First-principles data

K2AgAlCl6 (space group Fm-3m), -0.8% biaxial strain in the (001) plane | HSE06 | calculated band gap Eg: 3.63 eV
h-BN (space group P63/mmc), -1.5% biaxial strain in the (0001) plane | PBEsol | calculated band gap Eg: 3.58 eV; vs experiment: unstrained BN (hexagonal, P63/mmc): band gap = 6.0 eV
MgCdCl4, sheet, -0.75% biaxial strain in its plane | PBEsol | calculated band gap Eg: 4.32 eV
orthorhombic ordered WS0.5Se1.5 (space group Pmn21, No. 31), +3.6% shear, axes [100] and [010] | HSE06@PBE (remark: doubtful: the k-points may have missed a band edge, or a crossing of bands) | calculated band gap Eg: 1.42 eV
orthorhombic CoCdF4 (space group Cmmm, No. 65), alternating spin-up and spin-down (010) planes | rSCAN | calculated band gap Eg: 1.50 eV
tetragonal ordered Hf0.25Zr0.5Ti0.25O2 (space group P-42m, No. 111), -1.5% (001) biaxial strain | PBEsol | calculated band gap Eg: 3.31 eV
InBAsSb (space group R3m) | revPBE | calculated band gap Eg: 0.00 eV
rutile germanium(IV) oxide, +2% [100] uniaxial strain | HSE06+D3(BJ) | calculated band gap Eg: 3.51 eV; vs experiment: unstrained GeO2 (rutile, P42/mnm): optical gap = 5.35 eV (direct-allowed transition)
InGa5P3As3 (space group Pm), -1.5% uniaxial strain along [100] | HSE06@PBE | calculated band gap Eg: 1.61 eV
tetra-auricupride (CuAu), +1% (001) biaxial strain | PBE | calculated band gap Eg: 0.00 eV
cubic Ag3HfC (space group Pm-3m, No. 221) | PBEsol | calculated band gap Eg: 0.00 eV
orthorhombic HfSnSi2O8 (space group Cmmm, No. 65), in the unit cell of SnGeSi2O8 | PBEsol | calculated band gap Eg: 3.27 eV